- SnV (001) surface (space group I4/mmm), 22.3 Å film: r2SCAN meta-GGA nearest-neighbor distance averaged over all atoms 2.689 Å, z_max − z_min of the slab's atomic positions 19.53 Å, minimum atomic pair distance r_min 2.537 Å